Simulation summary

Crystal & Symmetry & System & Method & Remark & Result \\
\hline
bixbyite In₂O₃ & #206 & Mn-for-In substitution (Mn_In), indium site with C2 site symmetry, charge +2, 2 unpaired electrons, no scattering by free carriers, 1e20 defects per cm³ & r²SCAN + T-matrix and Boltzmann transport & this method missed its lab check on dopants that give free carriers; leaves out scattering by the defect's spin or reorientation; sensitive to a small gap between the defect's levels & LTC at room temperature with the defect modelled solely by its mass difference ΔM 13.1 W m-1 K-1 \\
GaN & - & Sb-for-Ga substitution (Sb_Ga), defect charge +1, spin moment 1 μ_B, scattering by free carriers excluded, direction-averaged & PBEsol (partly with r²SCAN force constants) + T-matrix and Boltzmann transport & the same calculation in r2SCAN missed its lab check on dopants that give free carriers; the defect's scattering is probably a little low; leaves out scattering by the defect's spin or reorientation & κ_lat(300 K) at a defect concentration of 1×10¹⁷ cm⁻³ 223 W m-1 K-1; lattice thermal conductivity κ_L (300 K, 1e18 defects/cm³) 211 W m-1 K-1; lattice thermal conductivity κ_l (300 K, 1e19 defects/cm³) 165 W m-1 K-1; phononic thermal conductivity at room temperature with 1 × 10²⁰ defects per cubic centimeter 79.5 W m-1 K-1 \\